| compound | space group | theory | result |
|---|---|---|---|
| Bi2PdF8 | C2/m, #12 | r2SCAN+rVV10 | nearest neighbours (Pd–F) 2.22 Å; nearest neighbours (Bi–F) 2.25 Å |
| La3AsO6 | Cmc21, #36 | r²SCAN | nearest neighbours (As–O) 1.79 Å; nearest neighbours (La–O) 2.26 Å |
| Ca2Pt4GaSi3 | P-4m2 | r²SCAN | nearest neighbours (Pt–Si) 2.37 Å; nearest neighbours (Pt–Ga) 2.50 Å; nearest neighbours (Ca–Pt) 3.18 Å |
| ZnCo2SbO6 | P1, #1 | r2SCAN+U | nearest neighbours (Co–O) 1.93 Å; nearest neighbours (Sb–O) 1.95 Å; nearest neighbours (Zn–O) 1.98 Å |
| Na2HPO4 | P21, #4 | r²SCAN | nearest neighbours (H–O) 1.03 Å; nearest neighbours (P–O) 1.51 Å; nearest neighbours (Na–O) 2.27 Å |
| Ni4RhPt4 | I4/mmm, #139 | r²SCAN | nearest neighbours (Rh–Pt) 2.60 Å; nearest neighbours (Ni–Pt) 2.61 Å |
| CsRbNaI3 | P21/m, #11 | r2SCAN+rVV10 | nearest neighbours (Na–I) 3.10 Å; nearest neighbours (Rb–I) 3.63 Å; nearest neighbours (Cs–I) 3.83 Å |
| C30H28N4 | P-1 | r2SCAN+rVV10 | nearest neighbours (C–H) 1.08 Å; nearest neighbours (C–N) 1.27 Å; nearest neighbours (C–C) 1.38 Å |
| Ca2CdBiP | Cmc21, #36 | r2SCAN+rVV10 | nearest neighbours (Cd–P) 2.64 Å; nearest neighbours (Ca–P) 2.83 Å; nearest neighbours (Cd–Bi) 2.98 Å |
| Ca2Pd4Sn3 | Cmce | r²SCAN | nearest neighbours (Pd–Sn) 2.69 Å; nearest neighbours (Ca–Pd) 2.98 Å |
| Sc3Co2Si2 | Pbcm, #57 | r²SCAN | nearest neighbours (Co–Si) 2.28 Å; nearest neighbours (Sc–Co) 2.56 Å; nearest neighbours (Sc–Si) 2.75 Å |
| Ag3TeS4 | I-42m, #121 | r2SCAN+rVV10 | nearest neighbours (Te–S) 2.49 Å; nearest neighbours (Ag–S) 2.51 Å |
| NaCuPu2O8 | P-1, #2 | r²SCAN | nearest neighbours (Pu–O) 1.82 Å; nearest neighbours (Cu–O) 1.97 Å; nearest neighbours (Na–O) 2.13 Å |
| CrGeON | P4/mmm, #123 | r²SCAN | nearest neighbours (Cr–N) 2.16 Å; nearest neighbours (Ge–O) 2.16 Å |
| ZrCo3Si2 | P6/mmm, #191 | r²SCAN | nearest neighbours (Co–Si) 2.28 Å; nearest neighbours (Zr–Si) 2.87 Å |
| SrCu3Sb2 | C2/m, #12 | r²SCAN | nearest neighbours (Cu–Cu) 2.42 Å; nearest neighbours (Cu–Sb) 2.55 Å; nearest neighbours (Sr–Sb) 3.34 Å |